Calculated properties

4H hexagonal perovskite BaCrO₃, La_Ba center (site 1 of 2), 1/8 substitution | DFT-r2SCAN (remark: not the ground state) | N(E) within ~0.4 eV of EF: 0.419 states/eV per atom | spin polarisation near the Fermi level: 100 % | total spin magnetic moment of the cell: 17 μB | max. atomic spin moment ms: 2.128 μB
monoclinic As₂Bi₂S₇Sn (space group Cm, #8) | DFT (LDA) (remark: doubtful: it includes the strain energy of another functional's geometry) | formation energy from the elements: -0.4 eV/atom
trigonal ordered Hg₀.₅Zn₀.₅Se (space group P3m1, #156) | DFT-HSE06 | calculated largest spacing between adjacent energy levels near the Fermi level: 0.471 eV | calculated gap between the highest occupied and lowest unoccupied levels: 0.471 eV
monoclinic ordered LaTa₀.₅Nb₀.₅O₄ (space group Cm, #8) | DFT-PBEsol (remark: doubtful) | hole effective mass (harmonic mean over directions): 2.358 m_0
Ti3SiCN (space group P-3m1), neutral B interstitial, 48-atom cell, from the pure elements | DFT-PBEsol (remark: doubtful) | formation energy E_f: 1.0 eV
tetragonal GeNi₉V₂ (space group P4/mmm, #123), neutral Va_Ge center, supercell size: 48 atoms, reference: pure elements | r²SCAN+rVV10 (remark: doubtful: it includes the strain energy of another functional's geometry) | formation energy E_f: 2.0 eV
orthorhombic aluminum arsenate (AlAsO₄) (space group Cmmm, #65) | vdW-DF3-opt1 | shear sound speed (polycrystalline): 5.297 km/s | Debye temperature (elastic): 833.6 K
monoclinic C₃Nb₂Zr₂ (space group C2/m, #12), (001) surface plane, 5.3 Å slab | DFT-r2SCAN | mean nearest-neighbour (NN) spacing: 2.158 Å | film thickness t from the outermost nuclear positions: 3.572 Å | shortest nearest-neighbor distance: 2.065 Å